Within a collision-limit estimate on PBE0-D3(BJ), the gas-phase reaction Al(iPr)3 → Al(iPr)2 + iPr (remark: not checked against measurements) is found to have an upper limit of log10 k∞ (k∞ in s⁻¹) at 200 °C of -10.7, an upper limit of log10 k∞ (k∞ in s⁻¹) at 300 °C of -5.4 and an upper limit of log10 k∞ (k∞ in s⁻¹) at 400 °C of -1.6. Within r²SCAN, the H<sub>i</sub>–H<sub>i</sub> complex in m-hafnium oxide (N↑ − N↓ equivalent to 0 μB at q = 0 and 1 μB at q = -1) (remark: one charge is never the lowest (negative U); one charge would lose its carrier to a band) is found to have a generalized coordinate change ΔQ, charge states 0/-1 of 2.23 amu^½ Å and a largest shift in atomic position between the relaxed 0 and -1 charge states of 0.91 angstrom.